Relaxed structures from a DFT study of Ag at the coincidence interface of Rh(111) with Si-terminated 3C-SiC(111)

They can include metastable forms and reference structures, such as a clean host or a free molecule. Learned potentials proposed many of the starting structures, and made any amorphous part.

A slab (AgC36Rh84Si36, net moment 4.3 μB), relaxed in r2SCAN with the first 30 atoms held:
157
Lattice="8.0618 4.6545 0 -8.0618 4.6545 0 0 0 36.14" pbc="T T F"
Si -5.377 3.107 14.035
Si -0.003 3.106 14.035
Si 5.372 3.107 14.035
Si -2.696 4.651 14.035
Si 2.679 4.651 14.035
Si 8.054 4.651 14.035
Si -5.374 6.2 14.035
Si 0 6.201 14.035
Si 5.375 6.201 14.035
C -4.483 4.653 14.525
C 0.892 4.653 14.525
C 6.267 4.653 14.525
C 0.892 1.55 14.658
C -1.795 3.102 14.677
C 3.579 3.101 14.677
C -1.795 6.204 14.658
C 3.579 6.204 14.658
C 0.892 7.756 14.677
Rh -3.145 2.312 16.517
Rh -0.436 2.327 16.517
Rh 2.23 2.311 16.517
Rh -7.179 4.664 16.517
Rh -1.804 4.665 16.517
Rh 3.57 4.665 16.517
Rh -3.123 6.982 16.517
Rh -0.457 6.966 16.517
Rh 2.251 6.982 16.517
Rh -4.483 4.653 16.585
Rh 0.892 4.653 16.585
Rh 6.267 4.653 16.585
Ag 3.573 3.089 4.495
Si 2.717 1.609 6.487
Si -0.004 3.1 6.48
Si 5.303 3.1 6.489
Si 2.717 4.594 6.49
Si -2.69 4.652 6.48
Si 8.059 4.653 6.489
Si -0.004 6.205 6.489
Si 5.37 6.205 6.481
Si 2.683 7.755 6.489
C 0.905 1.553 7.067
C -1.795 3.101 7.081
C 0.905 4.649 7.064
C 6.257 4.643 7.063
C -4.486 4.666 7.063
C -1.805 6.213 7.068
C 3.576 6.191 7.068
C 0.892 7.755 7.082
C 3.579 3.101 7.265
Si 0.897 1.553 8.989
Si -1.795 3.101 8.989
Si 0.897 4.649 8.985
Si 6.261 4.65 8.985
Si -4.482 4.659 8.985
Si -1.801 6.207 8.99
Si 3.58 6.198 8.99
Si 0.892 7.755 8.994
Si 3.579 3.101 9.087
C -0.9 1.546 9.595
C -3.59 3.103 9.595
C 1.773 3.104 9.636
C -6.271 4.654 9.601
C -0.896 4.654 9.595
C 4.485 4.664 9.637
C -3.582 6.19 9.636
C 1.787 6.201 9.601
C -0.902 7.758 9.601
Si -0.9 1.547 11.506
Si -3.588 3.103 11.505
Si 1.777 3.103 11.524
Si -6.271 4.654 11.508
Si -0.897 4.653 11.506
Si 4.482 4.661 11.524
Si -3.583 6.194 11.524
Si 1.787 6.201 11.508
Si -0.902 7.758 11.508
C -2.693 1.565 12.125
C 2.678 1.559 12.125
C -0.016 3.092 12.125
C -2.677 4.647 12.125
C -8.054 4.652 12.117
C 2.694 4.653 12.124
C -0.008 6.214 12.117
C -2.696 7.746 12.124
C 2.677 7.747 12.117
Rh 0.892 1.549 18.67
Rh -1.799 1.563 18.736
Rh -5.835 3.868 18.736
Rh -3.125 3.873 18.736
Rh -0.461 3.868 18.736
Rh 2.249 3.873 18.736
Rh 4.914 3.868 18.736
Rh -4.486 6.218 18.736
Rh -1.795 6.204 18.67
Rh 0.889 6.218 18.737
Rh 3.579 6.204 18.67
Rh -0.438 8.527 18.736
Rh -0.451 0.775 20.903
Rh -4.482 3.099 20.904
Rh -1.794 3.101 20.933
Rh 0.892 3.099 20.904
Rh 3.58 3.101 20.933
Rh -5.828 5.429 20.904
Rh -3.138 5.429 20.903
Rh -0.453 5.429 20.904
Rh 2.236 5.429 20.903
Rh 4.921 5.429 20.904
Rh -1.795 7.754 20.904
Rh 0.893 7.756 20.933
Rh -3.14 2.326 23.107
Rh -0.45 2.323 23.107
Rh 2.234 2.326 23.107
Rh -7.167 4.654 23.108
Rh -4.481 4.653 23.11
Rh -1.793 4.654 23.108
Rh 0.893 4.653 23.11
Rh 3.582 4.654 23.108
Rh 6.268 4.653 23.11
Rh -3.137 6.978 23.107
Rh -0.453 6.981 23.107
Rh 2.237 6.978 23.108
Rh -1.794 1.549 25.315
Rh 0.893 1.55 25.309
Rh -5.825 3.878 25.315
Rh -3.139 3.877 25.315
Rh -0.451 3.877 25.315
Rh 2.235 3.877 25.315
Rh 4.924 3.878 25.315
Rh -4.481 6.203 25.315
Rh -1.794 6.204 25.309
Rh 0.893 6.203 25.315
Rh 3.58 6.204 25.309
Rh -0.452 8.531 25.315
Rh -0.448 0.775 27.492
Rh -4.481 3.101 27.492
Rh -1.793 3.102 27.493
Rh 0.894 3.101 27.492
Rh 3.581 3.102 27.493
Rh -5.824 5.43 27.492
Rh -3.135 5.429 27.492
Rh -0.45 5.43 27.492
Rh 2.239 5.429 27.492
Rh 4.925 5.43 27.492
Rh -1.794 7.756 27.492
Rh 0.894 7.756 27.493
Rh -3.14 2.324 29.645
Rh -0.45 2.324 29.646
Rh 2.235 2.324 29.645
Rh -7.17 4.653 29.645
Rh -4.482 4.652 29.645
Rh -1.796 4.653 29.645
Rh 0.892 4.652 29.645
Rh 3.579 4.653 29.645
Rh 6.267 4.652 29.645
Rh -3.138 6.979 29.645
Rh -0.453 6.978 29.645
Rh 2.237 6.979 29.646

A slab (AgC36Rh83Si36, net moment 5 μB), relaxed in r2SCAN with the first 30 atoms held:
156
Lattice="8.0618 4.6545 0 -8.0618 4.6545 0 0 0 36.14" pbc="T T F"
Si -5.377 3.107 14.035
Si -0.003 3.106 14.035
Si 5.372 3.107 14.035
Si -2.696 4.651 14.035
Si 2.679 4.651 14.035
Si 8.054 4.651 14.035
Si -5.374 6.2 14.035
Si 0 6.201 14.035
Si 5.375 6.201 14.035
C -4.483 4.653 14.525
C 0.892 4.653 14.525
C 6.267 4.653 14.525
C 0.892 1.55 14.658
C -1.795 3.102 14.677
C 3.579 3.101 14.677
C -1.795 6.204 14.658
C 3.579 6.204 14.658
C 0.892 7.756 14.677
Rh -3.145 2.312 16.517
Rh -0.436 2.327 16.517
Rh 2.23 2.311 16.517
Rh -7.179 4.664 16.517
Rh -1.804 4.665 16.517
Rh 3.57 4.665 16.517
Rh -3.123 6.982 16.517
Rh -0.457 6.966 16.517
Rh 2.251 6.982 16.517
Rh -4.483 4.653 16.585
Rh 0.892 4.653 16.585
Rh 6.267 4.653 16.585
Si 2.683 1.55 6.496
Si -0.004 3.1 6.496
Si 5.37 3.1 6.496
Si -2.69 4.652 6.496
Si 2.684 4.652 6.496
Si 8.059 4.652 6.496
Si -0.004 6.205 6.496
Si 5.37 6.205 6.496
Si 2.683 7.755 6.496
C 0.892 1.55 7.093
C -1.795 3.101 7.094
C 3.579 3.101 7.094
C -4.482 4.652 7.089
C 0.892 4.652 7.089
C 6.267 4.653 7.089
C -1.795 6.204 7.093
C 3.579 6.204 7.093
C 0.892 7.755 7.094
Si 0.892 1.55 9.001
Si -1.795 3.101 9.002
Si 3.579 3.101 9.002
Si -4.482 4.653 8.996
Si 0.892 4.652 8.996
Si 6.267 4.653 8.996
Si -1.795 6.204 9.001
Si 3.579 6.204 9.001
Si 0.892 7.755 9.002
C -0.901 1.547 9.61
C -3.588 3.103 9.61
C 1.786 3.103 9.61
C -6.271 4.653 9.61
C -0.896 4.653 9.61
C 4.478 4.653 9.61
C -3.588 6.201 9.61
C 1.787 6.201 9.61
C -0.901 7.758 9.61
Si -0.9 1.547 11.513
Si -3.588 3.103 11.512
Si 1.786 3.103 11.513
Si -6.271 4.653 11.513
Si -0.897 4.653 11.513
Si 4.478 4.653 11.513
Si -3.588 6.202 11.513
Si 1.787 6.202 11.513
Si -0.901 7.758 11.513
C -2.696 1.56 12.121
C 2.679 1.56 12.121
C -0.01 3.092 12.121
C -8.054 4.652 12.121
C -2.68 4.652 12.121
C 2.695 4.652 12.121
C -0.008 6.214 12.121
C -2.697 7.746 12.121
C 2.677 7.746 12.121
Rh 0.888 1.547 18.671
Rh -1.803 1.561 18.737
Rh -5.839 3.866 18.737
Rh -3.129 3.871 18.737
Rh -0.464 3.866 18.733
Rh 2.246 3.871 18.734
Rh 4.91 3.866 18.736
Rh -4.489 6.216 18.737
Rh -1.799 6.202 18.671
Rh 0.885 6.216 18.735
Rh 3.576 6.202 18.671
Rh -0.441 8.525 18.737
Rh -0.457 0.772 20.903
Rh -4.489 3.095 20.903
Rh -1.802 3.097 20.934
Rh 0.886 3.097 20.902
Rh 3.575 3.097 20.934
Rh -5.835 5.426 20.904
Rh -3.144 5.425 20.903
Rh -0.459 5.424 20.902
Rh 2.229 5.425 20.901
Rh 4.914 5.425 20.904
Rh -1.801 7.75 20.904
Rh 0.886 7.754 20.934
Rh -3.154 2.319 23.112
Rh -0.46 2.32 23.104
Rh 2.226 2.323 23.104
Rh -4.49 4.648 23.107
Rh -1.801 4.648 23.105
Rh 0.884 4.648 23.115
Rh 3.571 4.648 23.105
Rh 6.258 4.648 23.107
Rh -7.176 4.654 23.113
Rh -3.142 6.97 23.113
Rh -0.46 6.975 23.104
Rh 2.226 6.973 23.104
Rh -1.801 1.543 25.313
Rh 0.881 1.541 25.302
Rh -5.834 3.867 25.313
Rh -3.148 3.875 25.313
Rh -0.46 3.872 25.317
Rh 2.223 3.871 25.317
Rh 4.91 3.875 25.313
Rh -4.497 6.198 25.314
Rh -1.808 6.199 25.302
Rh 0.882 6.196 25.317
Rh 3.572 6.2 25.301
Rh -0.465 8.521 25.314
Rh -0.454 0.767 27.481
Rh -4.49 3.089 27.481
Rh -1.797 3.1 27.493
Rh 0.881 3.111 27.507
Rh 3.559 3.1 27.493
Rh -5.844 5.421 27.481
Rh -3.146 5.429 27.481
Rh -0.448 5.414 27.507
Rh 2.212 5.414 27.507
Rh 4.909 5.429 27.481
Rh -1.811 7.744 27.481
Rh 0.881 7.739 27.493
Rh -3.159 2.313 29.641
Rh -0.492 2.283 29.639
Rh 2.248 2.28 29.639
Rh -4.496 4.645 29.642
Rh -1.853 4.639 29.639
Rh 3.609 4.642 29.639
Rh 6.253 4.645 29.642
Rh -7.185 4.651 29.641
Rh -3.148 6.968 29.641
Rh -0.485 7.012 29.639
Rh 2.241 7.011 29.639
Ag 0.878 4.644 30.037
